Simulation summary

## Ni at the (10-11)[1-210] symmetric tilt grain boundary in hcp Ru, substituting for Ru 2.3 Å from the boundary plane, one solute atom per 0.66 nm²
r²SCAN results
remark: this method missed its lab check
energy change on moving the solute from a substitutional site in bulk Ru to the segregation site: -0.09 eV